{"formula": "rhombohedral Na3PSe3S", "sg": "R3c", "xc": "r²SCAN", "effective mass of electrons [m₀]": 0.61}
{"formula": "monoclinic Na3Np2MoN6 (sodium neptunium molybdenum nitride)", "sg": "C2/m", "xc": "r²SCAN", "effective mass of electrons [m₀]": 0.48}